{"formula": "Cr2Mn3Al", "sg": "P4/mmm", "xc": "DFT (r2SCAN)", "magnetisation [T]": 0.66, "spin polarisation at Fermi level [%]": -24}
{"formula": "KPt(PO4)2", "sg": "P-3, trigonal", "xc": "DFT (r2SCAN)", "magnetisation [T]": 0.071, "spin polarisation at Fermi level [%]": -65}
{"formula": "Ni5RuZn4", "sg": "P4/mmm, tetragonal", "xc": "DFT (r2SCAN)", "magnetisation [T]": 0.061, "spin polarisation at Fermi level [%]": 3}
{"formula": "Mn3Cr2Ti(PO4)6", "sg": "P1, triclinic", "xc": "r2SCAN+U", "magnetisation [T]": 0.19}
{"formula": "Ba3Mg2In2", "sg": "Pbcm, orthorhombic", "xc": "DFT (r2SCAN)", "magnetisation [T]": 0.00, "spin polarisation at Fermi level [%]": 90}
{"formula": "MnPdP", "sg": "P4/nmm, tetragonal", "xc": "DFT (r2SCAN)", "magnetisation [T]": 0.59, "spin polarisation at Fermi level [%]": -36}
{"formula": "RbCrGe2Cl8", "sg": "P-3, trigonal", "xc": "r2SCAN+U+rVV10", "magnetisation [T]": 0.11}
{"formula": "hcp palladium", "sg": "P6_3/mmc, hexagonal", "xc": "DFT (r2SCAN)", "magnetisation [T]": 0.33, "spin polarisation at Fermi level [%]": -81}
{"formula": "U(PO4)Cl", "sg": "Cmcm, orthorhombic", "xc": "r2SCAN+U", "magnetisation [T]": 0.21}
{"formula": "La8ScMg2", "sg": "C2/m, monoclinic", "xc": "DFT (r2SCAN)", "magnetisation [T]": 0.010, "spin polarisation at Fermi level [%]": -8}
{"formula": "Sr6CaH12", "sg": "R-3, rhombohedral", "xc": "DFT (r2SCAN)", "magnetisation [T]": 0.045, "spin polarisation at Fermi level [%]": 31}
{"formula": "FeRhPt6", "sg": "P4/mmm", "xc": "DFT (r2SCAN)", "magnetisation [T]": 0.67, "spin polarisation at Fermi level [%]": -31}